interstitial oxygen near the interface between amorphous La₂O₃ and the underlying amorphous SiO₂, 4.4 Å into the amorphous La2O3 from interface 1, bonded to 2 La + 1 Si at charge +2, bonded to 2 La + 1 Si at charge -2
functional: HSE06 hybrid DFT
remark: one site in one model; a metastable level; includes a wider rearrangement of the stack; the defect moves or rebonds away from this site; its depth differs with its charge; this method missed its lab check; includes rebonding
vertical trap level E_T − E_V(a-La₂O₃) for charge -1 → -2: 2.84 eV
relaxation energy after the vertical transition from charge -1 to -2: 1.74 eV
vertical trap level E_T − E_V(a-La₂O₃) for charge -2 → -1: -0.07 eV
relaxation energy after the vertical transition from charge -2 to -1: 1.16 eV
ΔQ (-1/-2): 15.5 amu^½ Å